Calculated properties

Within r2SCAN meta-GGA, Tc in hcp Co at 400 K is found to have a grain boundary segregation free energy of -0.239 eV, a GB segregation energy at the energetically preferred site of -0.319 eV and a volume change per solute atom of 4.069 Å³.
Within r2SCAN meta-GGA, the Ti(Cu) alloy at 450 K is found to have a grain boundary segregation free energy of -0.357 eV, a GB segregation energy at the energetically preferred site of -0.398 eV and a volume change per solute atom of -6.512 Å³.